First-principles data

| Formula | Symmetry | System | Theory | Remark | ΔEf [eV atom⁻¹] | experiment |
|---|---|---|---|---|---|---|
| AgFeBO₃ | P-1, no. 2 | - | PBE+U | - | -1.75 | - |
| CdZnS2 | P3m1 | P3m1 order with 12% unlike pairs | GGA-PBE | doubtful: it includes the strain energy of another functional's geometry | -0.70 | - |
| CdGePSb | R3m, no. 160 | - | r²SCAN | doubtful: it includes the strain energy of another functional's geometry | 0.19 | - |
| In₄Sb₃P | P-43m, no. 215 | - | optB88-vdW | - | -0.10 | - |
| AlPO4 | I-4 | - | r²SCAN | - | -2.92 | AlPO4 (hexagonal, P3121): formation enthalpy = -1734 kJ/mol (298.15 K) |
| Ga6P5As | P3m1 | - | GGA-PBEsol | - | -0.39 | - |
| SnHfGe₂ | R3m, no. 160 | - | PW91 | doubtful: it includes the strain energy of another functional's geometry | -0.01 | - |
| InAlO₃ | R3m, no. 160 | - | GGA-PBEsol | doubtful: it includes the strain energy of another functional's geometry | -2.31 | - |